Simulation summary

amorphous Al2O3 with 7.2 F atoms/nm², Cl atom (bonded to Zr; one of 3 alike) of intact adsorbed ZrCl4, adsorption density 0.90 nm⁻² / r2SCAN+rVV10 (remark: one small patch, and a learned potential made the glass; the surface is metastable, as it has a lower form; a bond of the surface opens) / bond distance R(Cl–Zr) 2.31 angstrom / perpendicular height above the outermost heavy atom of the adsorbate-free substrate 3.0 angstrom
bare amorphous InGaZnO4, Cl atom (bonded to Zr) of intact adsorbed ZrCl4, coverage 0.86 per nm² / r2SCAN+rVV10 (remark: one small patch, and a learned potential made the glass) / bond distance R(Cl–Zr) 2.35 angstrom / perpendicular height above the outermost heavy atom of the adsorbate-free substrate 2.8 angstrom
hydroxylated (0001) slab of wurtzite ZnO (bridging OH: 5.6 nm⁻²), Cl atom (in Cl3Zr; bonded to Zr) of the adsorbed product of the step O-H* + ZrCl4 → O-ZrCl3* + HCl, adsorption density 0.92 nm⁻² / r2SCAN+rVV10 (remark: the slab has an unscreened polarization field; the product may have lower forms) / bond distance R(Cl–Zr) 2.38 angstrom / perpendicular height above the outermost heavy atom of the adsorbate-free substrate 3.9 angstrom
Si(100)-(2×1), with one OH and one H on each dimer, and every OH on the same side of the row, Cl atom (bonded to Zr; one of 4 alike) of intact adsorbed ZrCl4, coverage 0.85 per nm² / r2SCAN+rVV10 / bond distance R(Cl–Zr) 2.40 angstrom / perpendicular height above the outermost heavy atom of the adsorbate-free substrate 0.2 angstrom